Task: estimate the vdW-DF-C09 result for Pt4S5Te3 (Pm).
Answer: DOS near EF (about ±0.4 eV) 0.289 states/eV per atom

Task: estimate the HSE12s result for HfCrCN (Imma).
Answer: DOS near EF (about ±0.4 eV) 0.066 states/eV per atom, spin polarization near the Fermi level -1.25 % and largest local spin magnetic moment μ_spin 2.681 μB

Q: What does r²SCAN give for Al3Ag4Co (R3m) (AFM stacking of FM (0001) layers)?
A: The DOS near EF (about ±0.4 eV) is 0.364 states/eV per atom, the largest local spin magnetic moment μ_spin is 1.158 μB and the relative energy (reference: run with ferromagnetic initial moments) is 5.16 meV per Co atom.

Q: What does PBEsol give for Ga6Co5 (Immm) (ε = +2% along [100], all other strain components zero)?
A: The DOS near EF (about ±0.4 eV) is 0.559 states/eV per atom, the energy difference ΔE with respect to the unstrained lattice is 4.424 meV per atom and the uniaxial stress (tension positive) is 5.785 GPa.